## Cu5Ge (P-62m)
r²SCAN results
mean ε2 of the transitions between bands from 800 to 2500 nm: 34.3
mean absorption of a small sphere in water from 700 to 1350 nm: 2.94 μm² per μm³
mean absorption of a small sphere in water from 400 to 700 nm: 20.9 μm² per μm³